Simulation summary

amorphous SiO2 surface at a coverage of 4.1 OH per nm², B atom (bonded to 3 F, and to O of the surface) of intact adsorbed BF3, areal coverage of 0.69 per square nanometer; HSE06 ΔSCF on r2SCAN+rVV10 geometries (remark: not checked against measurements; one small patch, and a learned potential made the glass; the surface is metastable, as it has a lower form; at best metastable, as a reacted form is lower); core-level B 1s binding-energy shift (relative to B bonded to 3 F in gaseous BF3) -2.24 eV
ruthenium metal in P6_3/mmc, hexagonal, [-12-10]-oriented step edge, as found on vicinal surfaces inclined toward (0001), on the (10-11) face, vicinal surface: (30-34), unreconstructed, step height: one layer, terrace width: 15.6 Å, terrace termination: short d12, edge termination: 2nd lowest PBEsol energy, min. CN: 7 (Ru); DFT (PBEsol); lowering of the step energy by relaxation (per period) 69 meV; number of missing neighbours per period (within 3.15 Å, beyond the terraces') 1.38; step period 2.69 Å; step height 2.04 Å
CF4 adsorbed on Cu(111); rev-vdW-DF2; longest F-C bond length within the adsorbate 1.34 Å
amorphous InGaZnO4, O atom (neighbours Ga at 1.81 Å (which has 4 O), Zn at 1.97 Å (4 O), In at 2.08 Å (6 O)), defect-free, quenched sample 6; r2SCAN meta-GGA (remark: not checked against measurements; a learned potential made the glass); initial-state O 1s binding-energy shift (relative to its element's mean in the defect-free film) -0.20 eV
Si(001)-(2×1):H surface with SB steps of the rebonded type, bare only at the reaction site, reaction AsH2* + H* → AsH* + H2(g) (elimination from an adsorbed fragment; the group's H leaves with the other site's H) at two neighbouring rebonded atoms at a step's foot (Si-AsH2 and Si-H), 4.73 nm² slab cell; rev-vdW-DF2//r2SCAN+rVV10 (remark: not checked against measurements; a spin crossing wasn't calculated; the path's product lies well above the lowest); reverse barrier (from the adsorbed products) 0.02 eV
Si(nPr)Cl3 adsorbed on bare Mo(110), adsorbed without dissociation, 0.89/nm²; r2SCAN+rVV10 (remark: at best metastable, as a reacted form is lower in r2SCAN+rVV10); shortest bond from adsorbate Cl to surface Mo 2.71 Å; largest change in Si-Cl bond length on adsorption 0.038 Å
Si dangling bond (backed by one Ge, one O and one Si) with added O near the interface of HfO2/SiO2 on Si0.75Ge0.25(001) strained to Si, depth 0.6 Å in Si0.75Ge0.25 from interface 1, upper Si0.75Ge0.25(001)/SiO2 interface; r2SCAN meta-GGA (remark: one site in one model; the site was built around H, so may be tight; a lower structure may be missing; the passivant also bonds to other atoms; the defect moves or rebonds away from this site; not checked against measurements); binding energy (positive if bound) relative to a free O atom (charge +1 before and after) 6.37 eV; binding energy (positive if bound) relative to a free O atom (Fermi level at the VBM of Si0.75Ge0.25) 6.37 eV
Nb2N in P-31m, Co on N's site, the lowest of the inequivalent sites; RPBE on r2SCAN geometries (remark: not checked against measurements); solution energy (against bulk Co and N2) 4.84 eV
Cl_Mo at the (103)[010] symmetric tilt grain boundary in C11b MoSi2, 1 solute atom per 0.99 nm²; DFT (PBEsol) (remark: not checked against measurements); Rice-Wang change in the work of separation per solute atom (negative if embrittling) (solute left where the cleavage finds it) -5.22 eV
adatom of S on free-standing monolayer MoS2 (2H) under 2% biaxial compression; dielectric-dependent range-separated hybrid r2SCAN; most stable charge with Fermi level in mid gap 0.00 e; highest stable charge 0.00 e; lowest stable charge -1 e
the aqueous cleavage of the Si-O bond of Si(OH)3-OH by OH⁻, 3 further explicit waters, etchant at 1 mol/L, associative path; ωB97M-V/SMD//B3LYP-D4 (remark: this method missed its lab check); electronic energy of the reactant complex relative to the separated reactants -87.2 kJ/mol; electronic energy of the first transition state relative to the separated reactants (Si-O forms) -36.8 kJ/mol; electronic energy of the intermediate relative to the separated reactants (adduct) -73.1 kJ/mol; electronic energy of the second transition state relative to the separated reactants (Si-O breaks) -39.7 kJ/mol; electronic energy of the product complex relative to the separated reactants -82.4 kJ/mol
polar orthorhombic (Pca21) HfO2, (001) film at +2% biaxial strain, uniform polarization reversal through the tetragonal structure; r2SCAN+rVV10 (remark: the tetragonal structure is no minimum here, so the path may pass by others); volume per cation site (at the transition state) 34.17 Å³; theoretical band gap (at the transition state) 5.21 eV
isolated neutral Ru–In atom pair, lowest electronic state found, head-on collision, vs. center-of-mass energy; scalar-relativistic PBE0 (remark: not checked against measurements); distance of closest approach (at 1000 eV) 0.702 Å; distance of closest approach (at 3000 eV) 0.505 Å
a free-standing (110) film of 8 cation layers cut from polar orthorhombic (Pca21) ZrO2, polar axis c, with 1 × (O replaced by NH) on each face per 37 Å² cell; HSE06 on r2SCAN+rVV10 geometries (remark: not checked against measurements; sensitive to the arrangement of H; the k-mesh can miss a band edge); ionisation energy (mean of both faces) 6.06 eV; electron affinity (mean of both faces) 1.30 eV; theoretical band gap (counting any surface states) 4.76 eV
the gas-phase reaction Mo(cyclo[CH2CHCHCHCHCHCH])(CO)2 + SiH3OH → MoH(cyclo[CH2CHCHCHCHCHCH])(OSiH3)(CO)2, second reactant: a molecular model of a lone silanol, in its smallest model; surface modeled: silica; r2SCAN-D4//ωB97X-D3(BJ) (remark: not checked against measurements); reaction enthalpy at 298 K -76.6 kJ/mol
CaTiO3 in its perovskite form, (111) film at 0% biaxial strain, space group Pnma, pseudocubic axes a ≤ b ≤ c; DFT-LDA (remark: the same calculation in PBEsol on the r2SCAN+rVV10 structure missed its lab check); optical permittivity along a 6.31; optical permittivity along b 6.30; optical permittivity along c 6.30
a-SiC:H (42 at.% H, Si40C44H60), reaction Si-CH3 + H2 → Si-H + CH4 of one molecule with one Si-CH3 bond, single typical site, bond length 1.88 Å, first shell of target Si: 4 C, of leaving C: 3 H and 1 Si, angles to the bond at C: 106°, 108°, 120°; r2SCAN+rVV10 (remark: this method missed its lab check on reaction energies; the glass is a bond-switching model); free energy of reaction (each gas at 1 bar, with the by-product removed to the gas, 25 °C) -0.20 eV; free energy of reaction (each gas at 1 bar, with the by-product removed to the gas, 400 °C) -0.26 eV; free energy of reaction (each gas at 1 bar, with the by-product removed to the gas, 900 °C) -0.28 eV
rhodium metal in Fm-3m, cubic, randomly distributed C interstitials, c = 5.8/100 per lattice site, no phonons, direction-averaged; r2SCAN + Kubo-Greenwood on PBEsol geometries (remark: not checked against measurements); residual resistivity 9.0 μΩ cm; residual resistivity per defect concentration 1.6 μΩ cm per % of sites
hydroxylated rutile SnO2(110), with 4.7 terminal OH and 4.7 bridging OH per nm², after replacing 7.0 OH per nm² by F, lateral cell area of 1.29 nm²; r2SCAN+rVV10 (remark: from a provisional projection; sensitive to the slab's thickness); mean ICOHP of the intact back bonds to O before the modification (surface Sn bonded to 1 F of the added atoms) -4.64 eV; mean ICOHP of the intact back bonds to O after the modification (surface Sn bonded to 1 F of the added atoms) -4.67 eV
aqueous-phase [MoCl3(OH)(H2O)2]−, octahedrally coordinated, quartet spin state; ωB97M-V/SMD//B3LYP-D4 with no outer waters; HOMO energy -7.563 eV; LUMO energy (may be a diffuse state) 0.572 eV; continuum solvation energy -329.7 kJ/mol; dipole moment (about the center of mass) 14.35 D
the gas-phase reaction TaCl4(NHiPr) → TaCl4(NH2) + propene; transition-state theory on ωB97M(2)//PBE0-D3(BJ) (remark: not checked against measurements); log10 of the high-pressure rate constant in s⁻¹ (200 °C) -11.7; log10 of the high-pressure rate constant in s⁻¹ (300 °C) -7.2; log10 of the high-pressure rate constant in s⁻¹ (400 °C) -4.0
reaction Mo((CH3)3CNH)(NH2)* → Mo((CH3)3CNH)(NH)* + H* on Mo/N-terminated β-Mo2N(001); rev-vdW-DF2 (remark: this method missed its lab check; the program warned about an electronic state); activation barrier from the adsorbed reactant 1.17 eV